| Compound | Space group | Functional | Volume per atom [Å^3/atom] |
|---|---|---|---|
| Bi2PoS2 | P2_1/c, #14 | r²SCAN+rVV10 | 30 |
| MnRuF6 | R-3 | r²SCAN+U | 13 |
| NiRb2P2 | Pmma, #51 | r2SCAN | 30 |
| SnAuCs2 | P-4m2, #115 | r2SCAN | 45 |